DFT results

- Mo2SbTe3 [P3m1, No. 156], same cell size and shape as Bi2SbTe3: vdW-DF-C09 density of states within about 0.4 eV of the Fermi level 0.662 states/eV per atom, spin polarisation near the Fermi level 0.62 %, largest spin moment on one atom 2.622 μB